Simulation summary

[rev-vdW-DF2] alpha-cristobalite SiO2 (101) surface carrying 4.9 × 10¹⁴ single silanols/cm², band of the O-H stretch of weakly hydrogen-bonded OH bonded to Si (4 modes per cell) at the reacting site before the step O-MoOCl3* + H → O-MoOCl2* + HCl (earlier: MoOCl4 binds at O-H and loses Cl as HCl), 1.6 nm² supercell: mean internuclear distance r of the bonds taking part in the stretch = 0.975 Å